Simulation summary

Formula  Symmetry  System  Functional  Work function [eV]
NbVSi  Pnma  (001) surface, 3.9 Å film  HSEsol  4.34